Computed values

Calculations on a surface Zr atom (bonded to 6 O, and to Si of the adsorbate; 1.1 Å below the adsorbate-free surface's top heavy atom) beside the adsorbed product of the step SiCl3* → SiCl2* + Cl* (earlier: Si2Cl6 dissociates at its bond to SiCl3; SiCl3 = trichlorosilyl) on clean (1̄11)-oriented monoclinic ZrO₂ surface (adsorbed at a surface density of 0.75 × 10¹⁴ per cm²) with r2SCAN ΔSCF on r2SCAN+rVV10 geometries (remark: its lab check passed, but had no case like this; its calibration, in a metal, may not carry over; the product may have lower forms; less sure for a transition metal in a compound) yield a binding energy E_b of the zirconium 3d5/2 level with respect to the vacuum level of the surface without adsorbates (calibrated to one measured line) of 186.27 eV.